Simulation summary

Ba3SrSb4O14 in Amm2; DFT-r2SCAN (remark: doubtful: the cell and its end members may not have kept one structure); energy of mixing from Sr2Sb2O7 and Ba2Sb2O7 in the Cmcm structure: 4.569 meV/atom